compound, system, theory, remark, result
the reaction Ru(dmpd)* + O* → Ru* + CH3C(CH2)CHC(CH3)CH2O* on Ru(10-11), "dmpd: 2,4-dimethylpentadienyl", harmonic transition-state theory on optB88-vdW//rev-vdW-DF2, "the same calculation in rev-vdW-DF2 missed its lab check on barriers; the saddle is only one stage's, and another may be higher; a much lower path may exist; DFT didn't follow the whole path", "log10 of the forward rate constant in s⁻¹ at 200 °C, per site at unit coverages -17.5; log10 of the forward rate constant in s⁻¹ at 300 °C, per site at unit coverages -11.9; log10 of the forward rate constant in s⁻¹ at 400 °C, per site at unit coverages -8.0; log10 k_b (s⁻¹ per site, unit coverages) at 300 °C -1.6"
elementary step *Al(CH₃)₃F + *MoF₅ → *Al(CH₃)₂F + *Mo(CH₃)F₅ on the Mo(110) surface, -, harmonic transition-state theory on rev-vdW-DF2, "this method missed its lab check on barriers; the barrier may be far too high, as the path may not begin at the reactant's lowest pose; only an estimate, as no saddle converged; a reactant or product has no intact minimum", "log10 of the forward rate constant in s⁻¹ at 200 °C, per site at unit coverages -5.1; log10 of the forward rate constant in s⁻¹ at 300 °C, per site at unit coverages -2.1; log10 of the forward rate constant in s⁻¹ at 400 °C, per site at unit coverages -0.1"